First-principles data

TiAl2 (Cmmm, No. 65), (010) slab, film 6.0 angstroms in thickness by r²SCAN (remark: doubtful: it includes the strain energy of another functional's geometry) => surface formation energy 1.71 J/m^2
InGaAsBi (R3m, No. 160), (11-20) slab, film 11.0 angstroms in thickness by PET-OMAD-S (machine-learned potential) => surface formation energy 0.42 J/m^2
tetragonal AgInSe2, (110) slab, film 10.9 angstroms in thickness by LAK (remark: doubtful: it includes the strain energy of another functional's geometry) => surface formation energy 0.39 J/m^2
Al2CTe (R3m, No. 160), (11-20) slab, film 7.3 angstroms in thickness by PET-OMAD-S (machine-learned potential) => surface formation energy 0.55 J/m^2
zincblende GaN, (110) slab, film 4.8 angstroms in thickness by PW91 (remark: doubtful: it includes the strain energy of another functional's geometry) => surface formation energy 1.90 J/m^2
fcc Co, (111) slab, film 15.9 angstroms in thickness by r²SCAN (remark: doubtful: it includes the strain energy of another functional's geometry) => surface formation energy 2.82 J/m^2; vs measured: Co (Fm-3m): mean surface energy 2.282 J/m² (high temperature, near melting point)
ZnSnO3 (C2/m, No. 12), (001) slab, film 15.1 angstroms in thickness by SevenNet-l3i5 (machine-learned potential) => surface formation energy 0.78 J/m^2
Mn (Fm-3m), (110) surface, 8.7 Å film by PBE (remark: doubtful) => surface formation energy 2.97 J/m^2
Zn2SSe (R3m), (11-20) surface, 7.9 Å film by PET-OMat-S (machine-learned potential) => surface formation energy 0.32 J/m^2
corundum-type Ga2O3, (0001) slab, film 4.5 angstroms in thickness by PBEsol => surface formation energy 1.19 J/m^2
LiAgF2 (Pmn21, No. 31), (100) slab, film 4.7 angstroms in thickness by PBE => surface formation energy 0.30 J/m^2
cuprite (Cu2O), (111) slab, film 4.9 angstroms in thickness by PBEsol => surface formation energy 0.90 J/m^2
α-KHF2, (100) slab, film 11.2 angstroms in thickness by r²SCAN => surface formation energy 0.29 J/m^2
AlN, (10-10) slab, film 10.8 angstroms in thickness by LAK (remark: doubtful: it includes the strain energy of another functional's geometry) => surface formation energy 2.37 J/m^2
NaCl-type HfC, (001) slab, film 13.9 angstroms in thickness by SevenNet-0 (machine-learned potential) => surface formation energy 1.71 J/m^2; vs measured: HfC (phase not stated): mean surface energy 1.825 J/m² (1773 K, multiphase equilibrium)
D011 NiAl3, (010) slab, film 11.0 angstroms in thickness by EAM (force field) => surface formation energy 1.44 J/m^2